| compound | method | shear modulus [GPa] | modulus of elasticity in tension [GPa] |
|---|---|---|---|
| olivine-type Mg2GeS4 | r2SCAN+rVV10 | 33 | 83 |
| zircon LuVO4 | r2SCAN | 58 | 155 |